Relaxed structures from a DFT study of interstitial Na at the Cd core of the Frank partial of interstitial type in CdTe (F-43m)

They can include metastable forms and reference structures, such as a clean host or a free molecule. Learned potentials proposed many of the starting structures, and made any amorphous part.

The defect in the dipole's cell (Cd312NaTe312, charge -3), relaxed in r2SCAN:
625
Lattice="24.1519 -24.6526 0.0031 23.9229 24.6526 -0.1369 0 0 18.5481" pbc="T T T"
Te 33.349 -8.487 -0.067
Cd 28.049 -7.119 -0.052
Cd 38.887 -4.795 -0.089
Cd 22.631 -3.285 -0.052
Te 22.612 -0.433 -0.06
Cd 33.549 0.318 -0.054
Te 25.322 3.326 -0.064
Te 33.529 3.31 -0.074
Cd 28.028 4.248 -0.07
Cd 19.695 4.284 -0.061
Cd 35.798 5.046 -0.094
Te 19.911 7.168 -0.075
Cd 22.608 8.02 -0.073
Te 22.699 10.883 -0.094
Te 14.571 11.547 -0.067
Cd 17.322 12.137 -0.082
Te 28.099 18.481 -0.129
Cd 25.492 -22.211 0.022
Cd 27.969 -18.43 -0.022
Te 27.95 -15.604 -0.031
Cd 30.682 -14.808 -0.033
Te 30.639 -11.963 -0.049
Cd 12.076 -8.123 0.022
Cd 36.132 -7.976 -0.049
Te 12.216 -5.321 0.007
Cd 6.797 -5.074 0.03
Te 36.063 -5.077 -0.021
Te 28.09 -4.26 -0.05
Cd 30.828 -3.448 -0.048
Te 6.722 -2.265 0.035
Cd 4.079 -1.347 0.029
Te 30.839 -0.548 -0.009
Cd 25.317 0.474 -0.048
Te 16.994 3.359 -0.041
Cd 11.914 4.358 -0.025
Te 9.092 5.167 -0.008
Te 11.739 8.175 0
Te 3.96 1.468 0.06
Cd 36.93 0.128 0.225
Cd 40.473 -1.334 2.027
Cd 13.551 -0.884 1.967
Te 43.084 -2.325 2.148
Cd 34.557 8.699 2.139
Te 40.241 -5.793 2.189
Cd 42.994 -5.143 2.183
Te 16.023 -4.676 2.216
Te 40.488 1.471 2.155
Cd 45.521 2.412 2.175
Cd 32.118 4.303 2.23
Te 37.407 4.599 2.219
Cd 40.031 5.788 2.191
Te 24.015 7.094 2.232
Te 32.113 7.197 2.2
Te 15.789 7.457 2.222
Cd 26.698 8.038 2.223
Cd 18.515 8.174 2.226
Cd 10.647 9.518 2.159
Te 26.759 10.887 2.208
Te 18.62 11.06 2.228
Te 34.703 11.531 2.166
Cd 21.335 11.851 2.215
Cd 29.416 11.92 2.193
Cd 13.352 12.703 2.244
Te 21.401 14.702 2.198
Te 29.485 14.768 2.187
Cd 24.09 15.597 2.193
Cd 16.074 16.027 2.212
Cd 32.073 15.996 2.172
Te 24.104 18.433 2.178
Cd 26.758 19.428 2.176
Cd 24.125 23.231 2.167
Te 24.205 -23.252 2.298
Te 21.386 -19.434 2.292
Te 29.244 -19.388 2.296
Cd 24.033 -18.416 2.294
Te 16.036 -16.062 2.302
Te 31.976 -15.714 2.288
Te 23.973 -15.591 2.287
Cd 18.635 -14.881 2.291
Cd 26.655 -14.647 2.284
Te 34.684 -12.3 2.265
Te 18.668 -12.056 2.281
Cd 13.311 -11.766 2.305
Te 26.63 -11.812 2.277
Cd 29.354 -10.988 2.273
Cd 21.286 -10.91 2.278
Te 37.425 -9.049 2.266
Te 13.468 -8.945 2.325
Te 21.315 -8.067 2.269
Te 29.329 -8.139 2.272
Cd 15.963 -7.515 2.261
Cd 32.084 -7.455 2.265
Cd 23.986 -7.069 2.269
Te 8.268 -5.837 2.311
Te 32.058 -4.576 2.277
Cd 10.844 -4.496 2.331
Te 24.024 -4.22 2.262
Cd 34.842 -4.02 2.338
Cd 18.561 -3.358 2.265
Cd 26.727 -3.311 2.272
Te 2.83 -2.393 2.339
Cd 8.036 -1.212 2.281
Te 18.513 -0.49 2.264
Te 26.735 -0.454 2.271
Cd 21.192 0.507 2.258
Cd 29.444 0.451 2.297
Cd 5.359 2.454 2.336
Te 29.437 3.314 2.255
Te 21.171 3.364 2.255
Cd 23.89 4.241 2.253
Cd 15.61 4.54 2.275
Cd 7.793 6.122 2.269
Te 34.638 -1.076 2.414
Te 8.016 1.57 2.373
Cd 37.558 1.752 2.375
Te 12.92 3.799 2.544
Te 10.853 -1.67 2.577
Cd 36.791 -0.37 4.187
Te 39.043 -2.062 4.375
Cd 38.897 -4.873 4.502
Cd 44.401 -1.428 4.466
Te 14.569 -0.99 4.548
Te 44.348 1.384 4.506
Te 33.562 3.35 4.541
Te 41.424 5.055 4.503
Cd 11.877 5.537 4.494
Te 28.07 7.104 4.547
Te 19.914 7.173 4.535
Cd 22.611 8.028 4.533
Te 35.958 7.983 4.48
Cd 30.731 8.13 4.524
Te 11.828 8.429 4.507
Cd 38.513 9.297 4.483
Te 22.695 10.889 4.53
Te 30.783 10.995 4.513
Cd 25.377 11.81 4.52
Cd 17.363 12.159 4.544
Cd 33.313 12.339 4.49
Te 25.435 14.655 4.509
Te 17.369 15.017 4.531
Cd 20.109 15.703 4.516
Cd 28.096 15.652 4.499
Te 20.133 18.535 4.498
Te 28.094 18.485 4.49
Cd 22.821 19.412 4.503
Te 22.869 22.245 4.491
Cd 25.454 -22.215 4.591
Te 25.313 -19.39 4.608
Cd 20.106 -18.503 4.629
Cd 27.98 -18.428 4.617
Te 20.023 -15.698 4.611
Te 27.944 -15.604 4.605
Cd 30.674 -14.812 4.607
Cd 22.667 -14.644 4.61
Te 14.714 -12.529 4.624
Te 30.631 -11.967 4.599
Te 22.643 -11.813 4.601
Cd 33.408 -11.368 4.619
Cd 17.269 -11.223 4.595
Cd 25.323 -10.846 4.599
Te 9.521 -9.485 4.635
Te 33.348 -8.495 4.597
Te 17.36 -8.386 4.573
Cd 12.062 -8.139 4.631
Te 25.337 -8.002 4.592
Cd 36.138 -8.019 4.605
Cd 19.942 -7.15 4.589
Cd 28.047 -7.119 4.594
Cd 6.796 -5.085 4.596
Te 19.976 -4.299 4.57
Te 28.088 -4.26 4.596
Cd 14.684 -3.828 4.576
Cd 30.829 -3.454 4.596
Cd 22.639 -3.284 4.579
Te 6.8 -2.274 4.606
Cd 4.148 -1.364 4.634
Te 30.772 -0.551 4.648
Te 22.631 -0.432 4.568
Cd 33.429 0.409 4.62
Cd 17.094 0.471 4.587
Cd 25.337 0.478 4.593
Te 3.915 1.445 4.557
Cd 41.716 2.255 4.565
Te 25.319 3.329 4.577
Te 17.035 3.383 4.584
Cd 28.024 4.249 4.573
Cd 19.742 4.29 4.59
Te 9.035 5.205 4.61
Cd 35.846 5.164 4.568
Cd 14.647 8.663 4.603
Te 14.604 11.602 4.569
Te 12.195 -5.325 4.666
Te 36.081 -5.115 4.652
Cd 9.163 2.418 4.864
Cd 11.582 -0.838 5.198
Cd 37.806 1.972 5.346
Te 11.815 1.925 5.746
Cd 40.481 -1.409 6.716
Te 40.218 -5.811 6.832
Cd 42.972 -5.171 6.819
Te 43.096 -2.353 6.775
Te 40.235 1.379 6.78
Cd 45.595 2.404 6.816
Te 37.391 4.391 6.786
Cd 39.9 5.751 6.763
Te 32.122 7.196 6.839
Cd 34.556 8.722 6.815
Te 26.734 10.878 6.846
Te 34.703 11.55 6.817
Cd 29.394 11.891 6.832
Te 29.44 14.735 6.826
Te 21.443 14.768 6.84
Cd 24.135 15.639 6.833
Cd 32.023 15.937 6.819
Te 24.142 18.469 6.821
Cd 26.805 19.452 6.821
Cd 24.159 23.247 6.795
Te 21.422 -19.437 6.935
Te 29.253 -19.369 6.938
Cd 24.054 -18.406 6.931
Te 16.018 -16.088 6.927
Te 31.978 -15.727 6.923
Te 23.991 -15.58 6.926
Cd 18.613 -14.889 6.924
Cd 26.672 -14.629 6.927
Te 34.692 -12.441 6.902
Te 18.656 -12.058 6.917
Te 26.651 -11.791 6.916
Cd 13.312 -11.745 6.941
Cd 21.275 -10.913 6.919
Cd 29.37 -10.939 6.914
Te 37.416 -9.08 6.923
Te 21.311 -8.068 6.911
Te 29.383 -8.085 6.907
Cd 15.974 -7.563 6.901
Cd 32.137 -7.336 6.902
Cd 23.981 -7.065 6.91
Te 16.087 -4.726 6.864
Cd 10.672 -4.641 6.947
Te 32.175 -4.449 6.912
Te 24.017 -4.215 6.905
Cd 18.597 -3.349 6.889
Cd 26.722 -3.309 6.916
Te 35.05 -0.805 6.864
Te 18.548 -0.487 6.883
Te 26.732 -0.452 6.927
Cd 21.22 0.502 6.884
Te 7.547 1.377 6.893
Cd 4.995 2.482 6.932
Te 29.446 3.316 6.892
Te 21.178 3.359 6.909
Cd 23.892 4.248 6.898
Cd 32.133 4.297 6.857
Cd 15.757 4.583 6.892
Te 23.981 7.1 6.87
Te 16.051 7.645 6.875
Cd 26.669 8.03 6.861
Cd 18.727 8.358 6.865
Te 18.707 11.209 6.874
Cd 21.427 11.931 6.858
Cd 13.339 12.678 6.905
Cd 16.066 16.006 6.856
Te 24.289 -23.232 6.957
Te 13.45 -8.923 6.958
Te 8.121 -5.911 6.954
Cd 34.961 -3.799 6.952
Te 2.874 -2.367 6.956
Cd 8.08 -1.39 6.969
Cd 29.438 0.453 6.979
Te 13.135 5.436 7.02
Cd 7.836 6.115 6.967
Cd 10.692 9.316 6.965
Te 10.707 -1.963 7.552
Te 11.593 1.58 8.495
Te 14.607 -0.95 8.755
Cd 37.061 0.047 8.82
Te 39.024 -2.05 9.03
Cd 14.686 -3.76 9.134
Cd 44.4 -1.414 9.088
Te 44.231 1.396 9.06
Cd 41.584 2.302 9.108
Cd 8.938 2.362 9.087
Cd 35.887 5.026 9.143
Te 41.38 5.093 9.075
Te 35.999 7.883 9.083
Cd 14.502 8.583 9.115
Cd 38.512 9.284 9.107
Te 30.784 10.992 9.149
Cd 33.307 12.351 9.139
Te 20.123 18.526 9.136
Te 28.095 18.484 9.15
Cd 22.805 19.422 9.128
Te 22.87 22.256 9.107
Cd 20.086 -18.51 9.237
Te 20.018 -15.7 9.238
Te 27.955 -15.599 9.245
Cd 30.685 -14.801 9.243
Cd 22.661 -14.644 9.239
Te 30.643 -11.955 9.226
Te 22.648 -11.811 9.234
Cd 33.42 -11.348 9.187
Cd 17.269 -11.227 9.24
Cd 25.328 -10.838 9.233
Te 33.352 -8.474 9.212
Te 17.362 -8.389 9.228
Te 25.351 -7.993 9.224
Cd 36.135 -7.97 9.235
Cd 19.94 -7.141 9.228
Cd 28.062 -7.104 9.225
Cd 38.899 -4.857 9.158
Te 19.969 -4.289 9.222
Te 28.118 -4.243 9.225
Cd 30.858 -3.424 9.236
Cd 22.636 -3.281 9.226
Te 30.931 -0.525 9.244
Te 22.619 -0.429 9.221
Cd 17.059 0.401 9.216
Cd 25.327 0.476 9.246
Te 25.327 3.329 9.213
Te 33.557 3.34 9.184
Te 16.993 3.361 9.234
Cd 19.694 4.287 9.215
Cd 28.033 4.252 9.21
Cd 11.916 4.362 9.249
Te 28.07 7.106 9.175
Te 19.91 7.17 9.201
Cd 22.607 8.024 9.204
Cd 30.733 8.124 9.158
Te 22.697 10.886 9.183
Te 14.571 11.548 9.217
Cd 25.378 11.81 9.172
Cd 17.323 12.134 9.196
Te 25.432 14.655 9.158
Te 17.356 14.996 9.179
Cd 20.095 15.693 9.161
Cd 28.092 15.651 9.152
Cd 25.486 -22.213 9.311
Te 25.316 -19.389 9.254
Cd 27.976 -18.424 9.255
Te 14.716 -12.538 9.251
Te 9.532 -9.479 9.269
Cd 12.077 -8.124 9.298
Te 12.216 -5.322 9.283
Cd 6.794 -5.073 9.309
Te 36.073 -5.063 9.268
Te 6.716 -2.265 9.314
Cd 4.071 -1.347 9.31
Cd 33.655 0.406 9.27
Te 3.954 1.468 9.343
Te 9.094 5.168 9.267
Te 11.741 8.175 9.278
Cd 37.708 1.973 10.545
Cd 13.549 -0.887 11.241
Cd 40.508 -1.38 11.325
Te 43.122 -2.336 11.414
Cd 45.443 2.396 11.392
Cd 39.992 5.798 11.407
Cd 34.588 8.674 11.4
Cd 10.651 9.525 11.434
Te 34.714 11.511 11.438
Te 34.686 -12.292 11.54
Cd 29.37 -10.957 11.548
Te 21.323 -8.06 11.543
Te 29.361 -8.106 11.546
Cd 15.964 -7.517 11.534
Cd 32.116 -7.388 11.541
Cd 23.995 -7.06 11.544
Te 40.233 -5.789 11.476
Cd 42.988 -5.148 11.459
Te 16.024 -4.677 11.49
Te 24.04 -4.211 11.536
Cd 18.561 -3.357 11.538
Cd 26.745 -3.3 11.546
Te 18.514 -0.489 11.538
Te 26.788 -0.444 11.543
Cd 21.192 0.51 11.533
Te 40.383 1.416 11.47
Te 29.451 3.308 11.525
Te 21.173 3.366 11.529
Cd 23.892 4.244 11.527
Cd 32.133 4.29 11.511
Cd 15.61 4.541 11.55
Te 37.411 4.582 11.483
Cd 7.798 6.129 11.544
Te 24.017 7.096 11.506
Te 32.129 7.186 11.471
Te 15.79 7.459 11.497
Cd 26.7 8.038 11.499
Cd 18.516 8.178 11.503
Te 26.76 10.888 11.483
Te 18.62 11.064 11.508
Cd 21.335 11.854 11.493
Cd 29.417 11.918 11.468
Cd 13.352 12.72 11.523
Te 21.398 14.705 11.481
Te 29.485 14.767 11.462
Cd 24.085 15.608 11.469
Cd 16.074 16.033 11.493
Cd 32.073 15.996 11.452
Te 24.092 18.445 11.455
Cd 26.749 19.432 11.453
Cd 24.105 23.237 11.451
Te 24.144 -23.247 11.558
Te 21.393 -19.437 11.555
Te 29.25 -19.384 11.572
Cd 24.034 -18.409 11.564
Te 16.031 -16.048 11.568
Te 31.98 -15.707 11.563
Te 23.98 -15.583 11.559
Cd 18.633 -14.875 11.558
Cd 26.661 -14.632 11.558
Te 18.671 -12.049 11.555
Cd 13.316 -11.773 11.572
Te 26.646 -11.796 11.551
Cd 21.288 -10.904 11.552
Te 13.471 -8.95 11.598
Te 37.422 -9.03 11.555
Te 8.268 -5.837 11.588
Cd 10.844 -4.499 11.607
Te 32.125 -4.504 11.558
Cd 34.912 -3.888 11.624
Te 2.812 -2.388 11.617
Cd 8.036 -1.212 11.556
Te 34.82 -0.928 11.645
Cd 29.519 0.442 11.563
Te 8.022 1.571 11.647
Cd 5.368 2.458 11.607
Te 12.92 3.802 11.819
Te 10.852 -1.673 11.852
Cd 37.067 -0.014 13.156
Te 39.031 -2.038 13.64
Te 41.406 5.097 13.738
Te 35.969 7.931 13.747
Cd 38.507 9.288 13.747
Cd 25.446 -22.212 13.824
Te 17.36 -8.386 13.847
Cd 38.881 -4.844 13.785
Te 19.978 -4.297 13.842
Cd 14.684 -3.831 13.849
Cd 22.642 -3.282 13.847
Cd 44.361 -1.421 13.768
Te 14.569 -0.992 13.821
Te 22.642 -0.43 13.835
Te 3.907 1.448 13.815
Te 44.288 1.395 13.756
Cd 41.659 2.307 13.815
Te 25.325 3.329 13.847
Te 33.54 3.31 13.833
Cd 28.034 4.243 13.843
Cd 35.767 5.097 13.751
Cd 11.88 5.541 13.77
Te 28.077 7.1 13.818
Te 19.915 7.174 13.81
Cd 22.611 8.029 13.808
Cd 30.741 8.123 13.79
Te 11.831 8.432 13.781
Te 22.696 10.89 13.806
Te 30.788 10.989 13.784
Te 14.605 11.607 13.841
Cd 25.378 11.812 13.793
Cd 17.362 12.171 13.823
Cd 33.323 12.324 13.76
Te 25.434 14.656 13.779
Te 17.364 15.03 13.817
Cd 20.104 15.713 13.798
Cd 28.095 15.654 13.772
Te 20.121 18.545 13.785
Te 28.093 18.487 13.761
Cd 22.809 19.424 13.781
Te 22.838 22.258 13.776
Te 25.314 -19.387 13.878
Cd 20.107 -18.498 13.878
Cd 27.981 -18.421 13.889
Te 20.025 -15.691 13.879
Te 27.948 -15.597 13.877
Cd 30.677 -14.8 13.88
Cd 22.67 -14.638 13.879
Te 14.711 -12.534 13.898
Te 30.638 -11.954 13.872
Te 22.649 -11.807 13.873
Cd 33.413 -11.346 13.891
Cd 17.265 -11.224 13.866
Cd 25.33 -10.839 13.871
Te 9.526 -9.498 13.907
Te 33.352 -8.471 13.869
Cd 12.065 -8.146 13.904
Te 25.349 -7.995 13.865
Cd 36.133 -7.954 13.882
Cd 19.942 -7.149 13.861
Cd 28.06 -7.108 13.868
Te 12.198 -5.332 13.939
Cd 6.794 -5.083 13.869
Te 28.108 -4.249 13.869
Cd 30.847 -3.425 13.879
Te 6.795 -2.272 13.879
Cd 4.143 -1.362 13.905
Te 30.867 -0.53 13.919
Cd 17.093 0.471 13.86
Cd 25.353 0.477 13.851
Te 17.035 3.383 13.857
Cd 19.742 4.291 13.863
Te 9.038 5.207 13.885
Cd 14.648 8.668 13.877
Te 36.062 -5.045 13.959
Cd 33.6 0.306 14.013
Cd 9.167 2.421 14.137
Cd 11.585 -0.837 14.472
Cd 37.719 2.045 14.727
Te 11.816 1.925 15.023
Cd 40.38 -1.372 16.013
Cd 45.623 2.408 16.011
Cd 39.951 5.814 16.02
Te 40.196 -5.774 16.127
Cd 42.952 -5.142 16.097
Te 16.087 -4.727 16.138
Te 43.019 -2.319 16.068
Cd 21.221 0.501 16.148
Te 40.293 1.431 16.107
Cd 32.131 4.294 16.142
Te 37.362 4.542 16.065
Te 23.984 7.098 16.141
Te 32.122 7.191 16.115
Te 16.051 7.645 16.147
Cd 26.672 8.026 16.128
Cd 18.727 8.359 16.138
Cd 34.567 8.695 16.076
Te 26.736 10.875 16.116
Te 18.708 11.21 16.147
Te 34.711 11.528 16.088
Cd 21.428 11.934 16.133
Cd 29.395 11.889 16.1
Te 29.441 14.733 16.096
Te 21.443 14.771 16.116
Cd 24.136 15.637 16.104
Cd 32.025 15.935 16.086
Cd 16.058 16.04 16.137
Te 24.144 18.467 16.086
Cd 26.806 19.452 16.093
Cd 24.156 23.246 16.067
Te 24.312 -23.231 16.205
Te 21.41 -19.44 16.193
Te 29.251 -19.368 16.21
Cd 24.048 -18.408 16.198
Te 16.019 -16.044 16.212
Te 31.979 -15.725 16.195
Te 23.99 -15.582 16.196
Cd 18.627 -14.872 16.191
Cd 26.671 -14.628 16.199
Te 34.694 -12.436 16.171
Te 18.657 -12.046 16.191
Cd 13.313 -11.752 16.217
Te 26.654 -11.79 16.189
Cd 21.279 -10.908 16.19
Cd 29.373 -10.933 16.188
Te 37.412 -9.067 16.183
Te 13.451 -8.929 16.233
Te 21.311 -8.065 16.183
Te 29.391 -8.079 16.183
Cd 15.974 -7.565 16.174
Cd 32.145 -7.316 16.179
Cd 23.982 -7.065 16.18
Te 8.122 -5.914 16.223
Cd 10.673 -4.643 16.218
Te 32.188 -4.431 16.194
Te 24.016 -4.215 16.175
Cd 18.597 -3.349 16.161
Cd 26.721 -3.31 16.18
Te 2.872 -2.367 16.228
Cd 8.082 -1.388 16.238
Te 18.549 -0.488 16.154
Te 26.736 -0.453 16.188
Cd 29.448 0.441 16.215
Te 7.543 1.378 16.16
Cd 4.99 2.482 16.191
Te 29.444 3.308 16.166
Te 21.179 3.358 16.18
Cd 23.894 4.246 16.166
Cd 15.758 4.582 16.165
Cd 7.834 6.117 16.24
Cd 10.692 9.321 16.238
Cd 13.339 12.69 16.173
Cd 34.959 -3.664 16.275
Te 35.119 -0.716 16.323
Te 13.136 5.435 16.296
Te 10.707 -1.965 16.823
Te 11.585 1.577 17.77
Te 14.607 -0.949 18.028
Te 38.917 -1.98 18.338
Te 44.439 1.353 18.347
Cd 41.862 2.257 18.348
Na 38.759 2.985 18.335
Cd 14.685 -3.759 18.408
Cd 44.395 -1.474 18.366
Cd 8.93 2.362 18.359
Te 41.384 5.062 18.357
Te 28.067 7.103 18.447
Te 35.982 7.891 18.385
Cd 30.728 8.129 18.427
Cd 14.501 8.582 18.386
Cd 38.504 9.28 18.403
Te 30.782 10.995 18.42
Cd 25.38 11.806 18.442
Cd 33.308 12.349 18.4
Te 25.435 14.651 18.427
Te 17.357 15.001 18.445
Cd 28.095 15.648 18.423
Cd 20.094 15.706 18.433
Te 20.123 18.54 18.402
Cd 22.817 19.405 18.4
Te 22.879 22.239 18.381
Te 25.306 -19.389 18.524
Cd 20.109 -18.509 18.509
Te 20.012 -15.705 18.511
Cd 22.66 -14.652 18.512
Te 14.71 -12.541 18.534
Te 22.641 -11.82 18.506
Cd 33.418 -11.358 18.459
Cd 17.265 -11.229 18.517
Cd 25.321 -10.848 18.504
Te 9.532 -9.48 18.537
Te 17.358 -8.391 18.503
Te 25.339 -8.004 18.496
Cd 19.937 -7.144 18.501
Te 19.964 -4.292 18.495
Cd 17.06 0.399 18.488
